DFT results

Task: estimate the r2SCAN meta-GGA result for Hg₂SeTe₃Zn₂ [P3m1, No. 156].
Answer: E_form -0.37 eV atom⁻¹

Task: estimate the PET-OMat-S (machine-learned potential) result for Hf₅Ni₃ [P4/mmm, No. 123].
Answer: incompressibility 130 GPa